First-principles data

| Crystal | Case | Method | Remark | Result |
|---|---|---|---|---|
| Si–Si bond cleavage in the silicon cluster model Si(SiH3)2F-SiH3 by HF2⁻ in the presence of NH4⁺ in aqueous solution | 3 further explicit waters, etchant at 1 mol/L, its parts already together, associative path | ωB97M-V/SMD//B3LYP-D4 | this method missed its lab check; no saddle was found, so a constrained structure stands in for it | electronic energy of the first transition state relative to the separated reactants (Si-F forms and H transfer) -11.4 kJ/mol |
| the aqueous oxidation of the Ge-Ge bond of GeH-Ge at a corner of a ten-atom cage cut from germanium and capped with H, as on a (111) face (a cluster model of germanium) by HO2⁻ | 3 further explicit waters, etchant at 1 mol/L, multistep oxidation | ωB97M-V/SMD//B3LYP-D4 | this method missed its lab check; no saddle was found, so a constrained structure stands in for it | electronic energy of the first transition state relative to the separated reactants (Ge-O forms) 45.8 kJ/mol |
| the aqueous cleavage of the Si-Si bond of SiF3-Si(SiH3)(GeH3)2 (a cluster model of SiGe) by OH⁻ | 3 further explicit waters, etchant at 1 mol/L, associative path | ωB97M-V/SMD//B3LYP-D4 | this method missed its lab check; no saddle was found, so a constrained structure stands in for it | electronic energy of the first transition state relative to the separated reactants (Si-O forms and H transfer) -28.4 kJ/mol |
| aqueous Si(SiH3)2(OH)-H + OH⁻ reaction (Si-H cleavage, Si cluster model) | 3 further explicit waters, etchant at 1 mol/L, associative path | ωB97M-V/SMD//B3LYP-D4 | this method missed its lab check; no saddle was found, so a constrained structure stands in for it | electronic energy of the first transition state relative to the separated reactants (Si-O forms) -39.1 kJ/mol; electronic energy of the second transition state relative to the separated reactants (Si-H breaks) -22.6 kJ/mol |